CuGaW2O8 in P2 was studied in PET-MAD-S 1.6+D3(BJ) (machine-learned potential), where its wavenumber of the lowest-lying optical phonon at the Brillouin zone centre (negative if imaginary) equals 90.56 cm^-1.
1T-TiTe₂ (-2.4% biaxial strain in the (0001) plane) was studied in rev-vdW-DF2, where its wavenumber of the lowest-lying optical phonon at the Brillouin zone centre (negative if imaginary) equals 99.15 cm^-1.
hexagonal ZrN in P6₃/mmc was studied in DFT (LDA), where its wavenumber of the lowest-lying optical phonon at the Brillouin zone centre (negative if imaginary) equals 128.1 cm^-1.
hexagonal NbSTe in P-6m2 was studied in rVV10, where its wavenumber of the lowest-lying optical phonon at the Brillouin zone centre (negative if imaginary) equals 20.48 cm^-1.
Within DFT-PBEsol, rhombohedral MgZn₄S₄Se in R3m is found to have a wavenumber of the lowest-lying optical phonon at the Brillouin zone centre (negative if imaginary) of 38.00 cm^-1.
Within DFT-PBE, trigonal MgCdS₂ in P3m1 is found to have a wavenumber of the lowest-lying optical phonon at the Brillouin zone centre (negative if imaginary) of 64.04 cm^-1, a mean electronic dielectric constant ε∞ of 4.912 and a direction-averaged n(0) of 2.216.
Within PET-OMAD-S+D3(BJ) (machine-learned potential), tetragonal K₂PdCl₄ in P4/mmm (+1.5% biaxial strain in the (001) plane) is found to have a wavenumber of the lowest-lying optical phonon at the Brillouin zone centre (negative if imaginary) of 89.94 cm^-1.
Within MACE-MPA-0 (machine-learned potential), tetragonal TiVO₄ in P-42₁m is found to have a wavenumber of the lowest-lying optical phonon at the Brillouin zone centre (negative if imaginary) of 17.08 cm^-1.